When the (10-10) surface of TaN (P-62m) (10.6 Å film) is calculated with PBE, the surface energy σ is 3.27 J m⁻².

We ran PBE+D3(BJ) on a 2D sheet of Zr₂SnPtS₈ (C2/m, monoclinic) (1L) (remark: doubtful) and found that its hole eff. mass (directional harmonic avg.) is 0.598 m_e.

We ran PBEsol on InGa₂Al₃P₆ (P31m, trigonal) and found that its calculated band gap is 1.45 eV.

We ran PBE on HfWN₂ (P6̄m2, hexagonal) and found that its volume per atom is 11.1 Å3/atom.